Computed values

formula	symmetry	case	method	remark	result	experimental value
Ba3W2O9	R-3c	Gd substituting for W, 1 in 4	DFT-HSE06	doubtful	calculated maximum gap around the Fermi energy 2.428 eV	-
wolframite-type zinc tungstate	-	Se substituting for W, substituted fraction x = 1/4	HISS	-	calculated maximum gap around the Fermi energy 4.518 eV; calculated electronic gap between occupied and empty levels 4.518 eV	-
Al5As7In2	No. 160	-	DFT-HSE06	-	calculated maximum gap around the Fermi energy 1.733 eV; calculated electronic gap between occupied and empty levels 1.733 eV	-
Cd3O12Sn3W	No. 146	neutral interstitial O, 38-atom host supercell	vdW-DF2	-	calculated maximum gap around the Fermi energy 1.752 eV; calculated electronic gap between occupied and empty levels 1.752 eV	-
Pb6S2Se3Te	No. 12	-	DFT-HSE06	-	calculated maximum gap around the Fermi energy 0.742 eV; calculated electronic gap between occupied and empty levels 0.742 eV	-
Ag6GeO8S	No. 141	Au substituting for Ag (5-fold site), substituted fraction x = 1/12	DFT-HSE06	doubtful	calculated maximum gap around the Fermi energy 1.169 eV	-
U2SiGeO7N	P1	far pair	DFT-HSE06	doubtful	calculated maximum gap around the Fermi energy 1.214 eV	-
ordered CdS0.2Te0.8	No. 8	Tl substituting for Cd (site 1 of 5), substituted fraction x = 1/15	HSE06+D3(BJ)	doubtful: the cells may be in different spin or electronic states, so their differences needn't come from the stated change	calculated maximum gap around the Fermi energy 0.641 eV	-
K2Se4SrTh	No. 10	Cl substituting for Se (next to 3 K, 2 Sr and 1 Th), substituted fraction x = 1/16	r2SCAN+D4	doubtful: the moment doesn't fit the electron count, so bands are partly filled on this k-mesh	calculated maximum gap around the Fermi energy 2.421 eV; calculated electronic gap between occupied and empty levels 0.000 eV	-
Br2FKSn	No. 11	neutral interstitial F, 30-atom host supercell	HSE06+D3(BJ)	-	calculated maximum gap around the Fermi energy 2.601 eV; calculated electronic gap between occupied and empty levels 0.837 eV; total magnetic moment per cell 1 μB; largest atomic spin magnetic moment 0.135 μB	-
ScIn3GaN5	R3m	neutral N vacancy (next to 3 In and 1 Sc), 30-atom cell	DD-r2SCANH	-	calculated maximum gap around the Fermi energy 1.530 eV; calculated electronic gap between occupied and empty levels 0.000 eV; largest atomic spin magnetic moment 0.083 μB	-
Pb3SnSe4	I4/mmm	-	PBE0+SOC	-	calculated maximum gap around the Fermi energy 0.544 eV; calculated electronic gap between occupied and empty levels 0.544 eV	-
α-magnesium sesquicarbide	-	Ni substituting for Mg, with 12.5% nickel	DD-PBE0	doubtful	calculated maximum gap around the Fermi energy 1.490 eV	-
AcCFN2	No. 11	neutral interstitial C, 40-atom host supercell	HSEsol	-	calculated maximum gap around the Fermi energy 1.794 eV; calculated electronic gap between occupied and empty levels 1.794 eV; total magnetic moment per cell 2 μB; largest atomic spin magnetic moment 0.418 μB	-
MgGeP2	P-4m2	-	DFT-HSE06	-	calculated maximum gap around the Fermi energy 1.066 eV; calculated electronic gap between occupied and empty levels 1.066 eV	MgGeP2 (sphalerite, F-43m): band gap = 2.0 eV
ordered In1.5Al0.5O3	No. 148	Cd substituting for Al (site 1 of 2), substituted fraction x = 1/4	DD-r2SCANH	-	calculated maximum gap around the Fermi energy 2.634 eV; calculated electronic gap between occupied and empty levels 0.000 eV; total magnetic moment per cell 1 μB; largest atomic spin magnetic moment 0.116 μB	-